HSE06 run on Sc₂Sr₂BaO₆(101) slab in I4/mmm, film 8.0 angstroms in thickness finished: ionization energy = 5.29 eV
r²SCAN run on CuRh₃ in I4/mmm finished: lattice constant a = 3.744 Å, lattice constant c = 7.554 Å
GGA-PBEsol run on SnBa₂Te₃(11-20) slab in P-3m1, film 9.5 angstroms in thickness finished: surface energy = 0.41 J/m2
GGA-PBEsol run on rock-salt HfC, F_{C}, 6.25% F doping finished: density of states within about 0.4 eV of the Fermi level = 0.197 states/eV per atom